[rev-vdW-DF2] 1,2,4-triazole adsorbed on bare Cu(111), coverage 1.14 per nm², intact: shortest bond from adsorbate N to surface Cu = 2.04 Å